We ran PBEsol on r2SCAN geometries on Ti on Cu's site in amorphous Cu50Ta50 (mean over sites) (remark: the same calculation in r2SCAN missed its lab check; a learned potential made the glass; only 1 site gave a value; sites were chosen for an easy hop of the host's atom) and found that its vacancy-assisted diffusion activation energy measured from the Cu self-diffusion value (difference of migration barriers, less the binding to the vacancy) is -0.37 eV. We ran r²SCAN on Ag on Cu's site in amorphous Cu50Zr50 (mean over sites) (remark: this method missed its lab check; a learned potential made the glass; only 1 site gave a value; sites were chosen for an easy hop of the host's atom) and found that its vacancy-assisted diffusion activation energy measured from the Cu self-diffusion value (difference of migration barriers, less the binding to the vacancy) is -0.20 eV.